Task: estimate the PET-MAD-S 1.6 (machine-learned potential) result for AuBi2S3F (P21/m).
Answer: formation energy -0.65 eV/atom

Task: estimate the PBEsol result for TaCo2Al5 (I4/mmm).
Answer: formation energy -0.46 eV/atom

Task: estimate the SevenNet-l3i5 (machine-learned potential) result for orthorhombic Co$_{2}$WV$_{3}$Ge$_{3}$ (Amm2) (remark: doubtful: it relaxed to a cell whose proportions differ from the given one's by over 8%).
Answer: formation energy -0.27 eV/atom

Q: What does r²SCAN give for PdGeS (Pca21)?
A: The formation energy is -0.50 eV/atom.

Task: estimate the PBEsol result for tetragonal GaCu$_{2}$Mn (P4/mmm) (remark: not the ground state; doubtful: it relaxed to a cell whose proportions differ from the given one's by over 8%).
Answer: formation energy -0.03 eV/atom

Q: What does PBEsol give for cubic MgCoMn$_{2}$ (F-43m) (remark: not the ground state)?
A: The formation energy is 0.37 eV/atom.

Q: What does HSE06 give for monoclinic ordered BeSiP$_{1.5}$As$_{0.5}$ (C2)?
A: The formation energy is -0.41 eV/atom.

Task: estimate the RPA@r2SCAN result for LiGeBiTe3 (P3m1).
Answer: formation energy -0.37 eV/atom